crystal & space group & case & method & remark & average change in selenium 3d binding energy from its perfect-crystal value for 6 atoms 2.6 Å from the defect center (initial-state approximation) [eV] & average change in tungsten 4f binding energy from its perfect-crystal value for 6 atoms 3.3 Å from the defect center (initial-state approximation) [eV] & average change in selenium 3d binding energy from its perfect-crystal value for 3 atoms 4.1 Å from the defect center (initial-state approximation) [eV] \\
\hline
2H-WSe2 & P63/mmc & Nb on W's site, 2H polytype, at the measured lattice, charge -1 & DFT (r2SCAN) & such values missed their lab check, which had only other elements & -0.64 & -0.44 & -0.35 \\